Simulation summary

InGeTe2(10-11) surface (No. 166), top layer half a plane of In, then Te / r²SCAN+rVV10 / outward displacement of the outermost In atoms relative to the slab centre: 0.07 Å
KTb2CuS4(001) surface (No. 63), top layer half a plane of KCuS, then S / DFT-r2SCAN / outward displacement of the outermost S atoms relative to the slab centre: 0.06 Å / outward displacement of the outermost K atoms relative to the slab centre: -0.33 Å / outward displacement of the outermost Cu atoms relative to the slab centre: -0.25 Å
shandite-type Ni3Tl2S2(10-11) surface, top layer half a plane of NiTl, then S / DFT-r2SCAN / outward displacement of the outermost Ni atoms relative to the slab centre: -0.55 Å / outward displacement of the outermost Tl atoms relative to the slab centre: -0.11 Å
La3Pd4Ge4(100) surface (No. 71), top layer La3Pd4Ge4, then La3Pd4Ge4 / DFT-r2SCAN / outward displacement of the outermost Ge atoms relative to the slab centre: 0.03 Å / outward displacement of the outermost La atoms relative to the slab centre: -0.18 Å
Cr2AlB2 (Cmmm), (110) surface, ending in half a plane of Al over B / DFT-r2SCAN / outward displacement of the outermost Al atoms relative to the slab centre: -0.10 Å
Tl2AlF5(110) surface (No. 63), top layer half a plane of Tl, then 2 F / DFT-r2SCAN / outward displacement of the outermost Tl atoms relative to the slab centre: -0.25 Å
Cs2GeCl6(110) surface (No. 225), top layer 2 Cl, then Cs2GeCl2 / r²SCAN+rVV10 / outward displacement of the outermost Cl atoms relative to the slab centre: -0.04 Å
Ag3CuO2(10-11) surface (No. 166), top layer half a plane of Ag, then O / DFT-r2SCAN / outward displacement of the outermost Ag atoms relative to the slab centre: -1.33 Å
CsNS2O4F2(010) surface (No. 14), top layer O, then O and SO2 / DFT-r2SCAN / outward displacement of the outermost O atoms relative to the slab centre: -0.20 Å
ZnVP2O7(010) surface (No. 14), top layer Zn, then V / r²SCAN+U / outward displacement of the outermost Zn atoms relative to the slab centre: -0.45 Å
SmPdGa(100) surface (No. 62), top layer Sm, then Ga / DFT-r2SCAN / outward displacement of the outermost Sm atoms relative to the slab centre: -0.26 Å
Ti2O3 (Immm), (101) surface, ending in Ti over O / r²SCAN+U / outward displacement of the outermost Ti atoms relative to the slab centre: -0.28 Å